DFT results

A C atom (in C5H13AlO; bonded to 3 H and C; one of 2 alike) of reacted AlMe2(OiPr) (inserted into a surface Ge-Si bond) on Si₀.₅Ge₀.₅(100)(2×1) surface with one hydrogen atom bonded to each end of every dimer (coverage 0.82 per nm²) was studied in r²SCAN on r²SCAN+rVV10 geometries (remark: one random arrangement of the alloy; other products may be lower), where its Bader atomic charge q(C) in the electronic ground state equals -0.02 e, its C Bader charge (core-hole state, incl. hole charge) equals -1.12 e and its screening electrons gained by the adsorbate with the core hole (Bader count, which overstates charge transfer) equals 0.12. An O atom (bonded to 3 Ga; 2.68 Å from the defect) at interstitial H (charge +1; as a hydroxyl; nearest metals Ga at 2.6 Å, Zn at 2.6 Å, Ga at 2.6 Å, Ga at 2.9 Å and Ga at 3.3 Å) in amorphous multicomponent oxide with In, Ga and Zn cations in a mole ratio of 2:3:1 was studied in r2SCAN (remark: such values missed their lab check; a learned potential made the glass), where its ¹⁷O C_Q equals 5.66 MHz and its EFG tensor asymmetry equals 0.47. A Zn atom (bonded to 4 O; 2.82 Å from the defect) at an O vacancy holding two H (charge +2; as one H on metal and a hydroxyl; the missing O was bonded to 2 In and 2 Zn; nearest metals Zn at 1.8 Å, Zn at 2.3 Å, In at 2.5 Å, In at 2.6 Å and Zn at 2.8 Å) in amorphous In-Zn mixed oxide with a molar In-to-Zn ratio of 1:3 was studied in r2SCAN (remark: not checked against measurements; a learned potential made the glass; without the cell's charged background, about 0.2 eV higher per unit of positive charge; with the core hole its sign may differ), where its initial-state ΔBE(Zn 1s) vs. the Zn mean in the defect-free film equals 0.17 eV and its Zn 1s binding energy shift without final-state effects, relative to the same atom in the absence of the defect equals 0.12 eV. An O atom (bonded to 1 In, 1 Ga and 1 Zn; 2.85 Å from the defect) at interstitial H (charge +1; as a hydroxyl; nearest metals Zn at 2.3 Å, Ga at 2.5 Å, In at 2.7 Å, Zn at 2.8 Å and Ga at 3.0 Å) in amorphous multicomponent oxide with In, Ga and Zn cations in a mole ratio of 1:2:1 was studied in LAK on r²SCAN geometries (remark: such values missed their lab check; a learned potential made the glass; includes a lasting rearrangement of the glass), where its ¹⁷O C_Q equals 5.06 MHz.